Computed values

Au2 Cu1 Sb1 in Pmmm, orthorhombic was studied in GGA-PBEsol, where its heat of formation equals 0.19 eV per atom.
Al2 Mg1 O6 Zr1 in P-3m1, trigonal was studied in rigid-ion Morse (force field), where its bulk elastic modulus equals 192 GPa.